1. rhombohedral Hf2CS (R3m, No. 160): r²SCAN dNN(Hf–C) 2.25 Å, dNN(Hf–S) 2.65 Å
2. cubic NiInSb (F-43m, No. 216): r²SCAN dNN(Ni–In) 2.69 Å, dNN(Ni–Sb) 2.69 Å
3. monoclinic FeNi4Pd (C2/m, No. 12): r²SCAN nearest-neighbour spacing d(Ni–Ni) 2.46 Å, dNN(Fe–Ni) 2.49 Å, dNN(Ni–Pd) 2.55 Å
4. SrCa5Bi6 (P2/m): r²SCAN+rVV10 nearest-neighbour spacing d(Bi–Bi) 3.15 Å, dNN(Ca–Bi) 3.35 Å, dNN(Sr–Bi) 3.47 Å